SrO (space group P6_3/mmc), input structure: wurtzite (B4) by DFT (PBEsol) => calculated density 4.332 g/cm^3, nearest-neighbor distance averaged over all atoms 2.446 Å, unit-cell edge length a 4.237 Å, c-axis length 5.110 Å, shortest Sr nearest-neighbor distance 2.446 Å [expt.: SrO (Fm-3m): density 4.9 g/cm³]
half-Heusler FeTaSb, ε_[110] = +3%, uniaxial by DFT (PBE) => calculated density 11.14 g/cm^3, nearest-neighbor distance averaged over all atoms 2.555 Å, distance from tantalum to the closest atom in its first coordination shell 2.547 Å, longest Ta bond length in the first coordination shell 2.633 Å, average strain perpendicular to the loading direction -0.820 %
bcc Mg by DFT (PBE) => calculated density 1.771 g/cm^3, nearest-neighbor distance averaged over all atoms 3.093 Å, unit-cell edge length a 3.572 Å, ⟨d⟩ from the Mg site to its 8 NNs 3.093 Å [expt.: Mg (P63/mmc): density 1.738 g/cm³ (near STP)]
Al2InScO6 (space group R3) by DFT (PBEsol) => calculated density 5.148 g/cm^3, nearest-neighbor distance averaged over all atoms 1.925 Å, unit-cell edge length a 5.110 Å, c-axis length 13.25 Å, ⟨d⟩ from the In site to its 6 NNs 2.193 Å
Ge2Sc2Se2Te3 (space group Cm) by DFT (PBEsol) => calculated density 5.511 g/cm^3, nearest-neighbor distance averaged over all atoms 2.707 Å, unit-cell edge length a 12.68 Å, cell length b 5.680 Å, c-axis length 9.037 Å, interaxial angle β in the conventional cell 134.1 degrees
L10 CuAu (space group P4/mmm), -1% isotropic strain within the (001) plane by DFT (PBE) => calculated density 14.47 g/cm^3, nearest-neighbor distance averaged over all atoms 2.722 Å, distance from copper to the closest atom in its first coordination shell 2.722 Å [expt.: unstrained CuAu (tetra-auricupride, P4/mmm): density 15.03 g/cm³]
CuAuHf2Si4 (space group P-4m2) by DFT (PBEsol) => calculated density 9.741 g/cm^3, nearest-neighbor distance averaged over all atoms 2.608 Å, unit-cell edge length a 3.711 Å, c-axis length 9.034 Å, ⟨d⟩ from the Hf site to its 12 NNs 2.857 Å
PbSnPBi (space group R3m) by DFT (PBE) => calculated density 6.766 g/cm^3, nearest-neighbor distance averaged over all atoms 2.804 Å, unit-cell edge length a 4.878 Å, c-axis length 20.22 Å, ⟨d⟩ from the Bi site to its 4 NNs 3.046 Å
GaInZn3O6 (space group R3m) by r2SCAN meta-GGA => calculated density 6.127 g/cm^3, nearest-neighbor distance averaged over all atoms 1.971 Å, unit-cell edge length a 3.288 Å, c-axis length 41.39 Å, ⟨d⟩ from the Ga site to its 5 NNs 1.926 Å
MgPb2F6 (space group P-3m1) by DFT (PBE) => calculated density 6.521 g/cm^3, nearest-neighbor distance averaged over all atoms 2.297 Å, unit-cell edge length a 4.105 Å, c-axis length 9.645 Å, ⟨d⟩ from the Pb site to its 8 NNs 2.571 Å
TiGe (space group P63/mmc) by DFT (PBE) => calculated density 4.611 g/cm^3, nearest-neighbor distance averaged over all atoms 2.532 Å, unit-cell edge length a 4.448 Å, c-axis length 5.064 Å, ⟨d⟩ from the Ti site to its 4 NNs 2.550 Å [expt.: TiGe (orthorhombic, Pmm2): density 5.86 g/cm³]
TlCuO2 (space group R-3m) by DFT (PBE) => calculated density 9.755 g/cm^3, unit-cell edge length a 3.335 Å
WTiGe (space group P-62m) by DFT (PBEsol) => calculated density 10.92 g/cm^3, nearest-neighbor distance averaged over all atoms 2.583 Å, unit-cell edge length a 6.997 Å, c-axis length 3.274 Å, ⟨d⟩ from the W site to its 12 NNs 2.841 Å
GeMoS4 (space group Imma) by DFT (PBEsol) => calculated density 4.238 g/cm^3, nearest-neighbor distance averaged over all atoms 2.390 Å, unit-cell edge length a 6.476 Å, cell length b 7.023 Å, c-axis length 10.23 Å, ⟨d⟩ from the Ge site to its 6 NNs 2.457 Å
BiPbAu4 (space group F-43m), -0.8% isotropic strain within the (001) plane by DFT (PBE) => calculated density 14.96 g/cm^3, nearest-neighbor distance averaged over all atoms 3.013 Å, distance from gold to the closest atom in its first coordination shell 2.846 Å, longest Au bond length in the first coordination shell 2.881 Å, strain perpendicular to the (001) plane 1.399 %
Co7Zr4Ge6 (space group Im-3m), -0.8% isotropic strain within the (001) plane by DFT (PBEsol) => calculated density 8.638 g/cm^3, nearest-neighbor distance averaged over all atoms 2.475 Å, distance from cobalt to the closest atom in its first coordination shell 2.387 Å, longest Co bond length in the first coordination shell 2.498 Å, strain perpendicular to the (001) plane 0.645 %